Calculated properties

We ran PBEsol on monoclinic Pb4ZnCuO6 in #12 and found that its minimum optical phonon frequency ω_min at the Γ point (imaginary modes negative) is -140.7 cm-1.
When trigonal KIrS2 in #164 is calculated with r²SCAN, the minimum optical phonon frequency ω_min at the Γ point (imaginary modes negative) is 102.9 cm-1, the directionally averaged lattice thermal conductivity κL at 300 K is 18.57 W/mK, the in-plane (⊥ c) lattice thermal conductivity at 300 K is 25.86 W/mK, the c-axis lattice thermal conductivity at 300 K is 3.998 W/mK and the Tr(κL)/3 at 300 K with zero isotopic mass variance is 19.04 W/mK.
When triclinic Ag2ZnSnS3Se in #1 is calculated with PBEsol, the minimum optical phonon frequency ω_min at the Γ point (imaginary modes negative) is 25.92 cm-1.
We ran MACE-MPA-0 (machine-learned potential) on LaPdCu4 in Cmmm and found that its minimum optical phonon frequency ω_min at the Γ point (imaginary modes negative) is 45.35 cm-1.
When rhombohedral GeCd2Zn3O6 in #146 is calculated with PBEsol, the minimum optical phonon frequency ω_min at the Γ point (imaginary modes negative) is 64.02 cm-1.
When tetragonal Cd3SSe2 in #119 is calculated with LDA, the minimum optical phonon frequency ω_min at the Γ point (imaginary modes negative) is 39.46 cm-1.
We ran r2SCAN+D3(BJ) on InGaO3 in Cmc21 (+1.5% uniaxial strain along [100]) and found that its minimum optical phonon frequency ω_min at the Γ point (imaginary modes negative) is 76.59 cm-1.
We ran r²SCAN on trigonal SrSnF6 in #149 (sheared by +1.8% between the [11-20] and [1-100] axes) and found that its minimum optical phonon frequency ω_min at the Γ point (imaginary modes negative) is 53.27 cm-1, its average high-frequency dielectric constant is 1.974 and its static refractive index n(0) averaged over directions is 1.405.